| formula | symmetry | case | functional | electronic density of states near the Fermi level (within about 0.4 eV) [states/eV per atom] |
|---|---|---|---|---|
| Ta4N5 | I4/m | Sb substituting for Ta, 25% Sb | r²SCAN | 0.232 |